Crystal  Space group  System  Functional  net spin moment [Bohr magnetons per atom]
Rb2NiBi2  Cmcm  -  r²SCAN  0.01
Fe5As  Cmmm  (010) surface, 11.8 Å film  BEEF-vdW  1.82
(110)-oriented Fe2Ir3Zn surface  #123  5.7 Å thin film  LDA  0.85
ZrCoC  P-62m  (10-10) surface, 20.6 Å film  r2SCAN+rVV10  0.37